DFT results

V2FeGa in Ama2, (110) surface, 7.5 Å film by r2SCAN meta-GGA → near-Fermi-level density of states (DOS, window half-width ≈ 0.2 eV) 0.790 states/eV per atom
(110) B1 USb surface, 8.6 Å thick by rMS-RPBEl → near-Fermi-level density of states (DOS, window half-width ≈ 0.2 eV) 1.968 states/eV per atom, spin polarisation near the Fermi level 80.41 %, maximum atom-resolved spin moment 2.741 μB
Au₈AgZn₆, film with its surfaces parallel to the (0001) planes, thickness ≈ 11 Å, indices referred to the ordered cell, Ni substituted for the outermost Au by DFT (PBEsol) → near-Fermi-level density of states (DOS, window half-width ≈ 0.2 eV) 0.493 states/eV per atom
RhPt₃ in R3̄m by BEEF-vdW → near-Fermi-level density of states (DOS, window half-width ≈ 0.2 eV) 1.860 states/eV per atom, average Fermi velocity 3.493 10⁵ m/s
(110) NbW₂Ge₂Si₄ surface in I4mm, 9.2 Å thick by r2SCAN+SOC → near-Fermi-level density of states (DOS, window half-width ≈ 0.2 eV) 0.520 states/eV per atom
PtGe₂, film with its surfaces parallel to the (110) planes, roughly 11 Å in thickness, outermost Pt sites occupied by Ir by HSE06 hybrid DFT → near-Fermi-level density of states (DOS, window half-width ≈ 0.2 eV) 0.350 states/eV per atom
(110) ZrTi₂V₂N₅ surface in I4/mmm, 4.2 Å thick by DFT (PBEsol) → near-Fermi-level density of states (DOS, window half-width ≈ 0.2 eV) 0.783 states/eV per atom
rutile WO₂ in P4₂/mnm by DFT (PBEsol) → near-Fermi-level density of states (DOS, window half-width ≈ 0.2 eV) 0.265 states/eV per atom
TaSn₂ in I4/mcm by optB88-vdW → near-Fermi-level density of states (DOS, window half-width ≈ 0.2 eV) 0.591 states/eV per atom
NbW in P4/nmm, (001) surface, 12.9 Å film by r2SCAN+SOC → near-Fermi-level density of states (DOS, window half-width ≈ 0.2 eV) 1.050 states/eV per atom
(101̄1) Ca₃Sn surface in P6₃/m, 12.4 Å thick by r2SCAN+D3(BJ) → near-Fermi-level density of states (DOS, window half-width ≈ 0.2 eV) 0.556 states/eV per atom
(100) FeCoPtNi surface in I4̄m2, 3.7 Å thick by DFT (PBEsol) → near-Fermi-level density of states (DOS, window half-width ≈ 0.2 eV) 1.402 states/eV per atom, maximum atom-resolved spin moment 3.040 μB